{"compound": "tetragonal RuPt4Cu2Al", "space_group": "P4/mmm, #123", "system": "neutral V(Cu) (next to 8 Pt and 4 Ru), 32-atom cell, from the pure elements", "method": "MACE-MPA-0 (machine-learned potential)", "energy of formation [eV]": 1.39}
{"compound": "TaRuPt2", "space_group": "P4/mmm", "system": "neutral O interstitial, 32-atom cell, from the pure elements", "method": "hybrid DFT (HSE06)", "remark": "doubtful: it includes the strain energy of another functional's geometry", "energy of formation [eV]": 1.11}
{"compound": "rhombohedral PdNi3GeSi3", "space_group": "R3, #146", "system": "neutral Pd(Ni), 32-atom cell, from the pure elements", "method": "r2SCAN-L", "remark": "doubtful: it includes the strain energy of another functional's geometry", "energy of formation [eV]": 0.31}
{"compound": "tetragonal In8N3As5", "space_group": "I-4m2, #119", "system": "neutral V(N) (site 1 of 2), 32-atom cell, from the pure elements", "method": "hybrid DFT (HSE06)", "remark": "doubtful: it includes the strain energy of another functional's geometry", "energy of formation [eV]": 0.20}